Calculated properties

Task: estimate the DFT (r2SCAN) result for Ba3GeS4 (Cm).
Answer: E_form -1.8 eV/atom

Task: estimate the DFT (r2SCAN) result for hexagonal Rb2C3O3 (P-62m, #189).
Answer: E_form -1.0 eV/atom

Task: estimate the r²SCAN+rVV10 result for orthorhombic TlSrPS4 (Pnma, #62).
Answer: E_form -1.1 eV/atom

Task: estimate the DFT (r2SCAN) result for rhombohedral Tl3SbS3 (R3m, #160).
Answer: E_form -0.4 eV/atom

Task: estimate the DFT (r2SCAN) result for monoclinic LiP (P21/c, #14).
Answer: E_form -0.6 eV/atom

Q: What does DFT (r2SCAN) give for tetragonal PdAgPb4 (I422, #97)?
A: The E_form is -0.1 eV/atom.

Q: What does r²SCAN+rVV10 give for trigonal Bi2SnSe4 (P3m1, #156)?
A: The E_form is -0.4 eV/atom.

Q: What does DFT (r2SCAN) give for cubic Rb3GaF6 (Fm-3m, #225)?
A: The E_form is -3.0 eV/atom.

Task: estimate the DFT (PBEsol) result for CeNi4Ga (Cmmm).
Answer: E_form -0.5 eV/atom

Q: What does rev-vdW-DF2 give for Ta2WSi6 (C222)?
A: The E_form is -0.4 eV/atom.

Q: What does DFT (PBEsol) give for orthorhombic Sc3Si3H2 (Cmcm, #63)?
A: The E_form is -0.8 eV/atom.

Task: estimate the r²SCAN+rVV10 result for tetragonal CsCuC2 (P42/mmc, #131).
Answer: E_form 0.3 eV/atom

Task: estimate the DFT (r2SCAN) result for Ba5Hf3Sb2O15 (P4/nmm) (no spin).
Answer: E_form -3.1 eV/atom

Task: estimate the r²SCAN+rVV10 result for Hg3SbS4Cl (R3).
Answer: E_form -0.3 eV/atom

Q: What does DFT (r2SCAN) give for tetragonal Zr8Rh9Sb9 (I-4m2, #119)?
A: The E_form is -1.0 eV/atom.

Q: What does DFT (r2SCAN) give for tetragonal SrCuSF (P4/nmm, #129)?
A: The E_form is -2.3 eV/atom.

Q: What does DFT (PBEsol) give for orthorhombic CaCu4Al (Cmmm, #65)?
A: The E_form is -0.2 eV/atom.

Task: estimate the HSE06+D3 result for hexagonal Hf2S (P63/mmc, #194).
Answer: E_form -1.3 eV/atom

Q: What does r²SCAN+rVV10 give for Sr2Ag2I (R-3m)?
A: The E_form is -0.8 eV/atom.

Task: estimate the DFT (PBEsol) result for cubic ScTc3C (Pm-3m, #221).
Answer: E_form -0.1 eV/atom

Q: What does DFT (r2SCAN) give for tetragonal LaRhN (P42/mmc, #131)?
A: The E_form is -1.0 eV/atom.

Task: estimate the r²SCAN+rVV10 result for orthorhombic Ra2SrBr6 (Immm, #71).
Answer: E_form -2.5 eV/atom

Task: estimate the DFT (r2SCAN) result for orthorhombic LiSr3NbN4 (Pnna, #52).
Answer: E_form -1.1 eV/atom

Q: What does DFT (r2SCAN) give for hexagonal Hf3Mo3Ge2As (P-62m, #189)?
A: The E_form is -0.6 eV/atom.